Calculated properties

In<sub>2</sub>NbVO<sub>6</sub> in R-3; PBEsol (remark: doubtful: the cell and its end members may not have kept one structure); mixing energy relative to InVO<sub>3</sub> and InNbO<sub>3</sub> in the R3c structure 78.32 meV per atom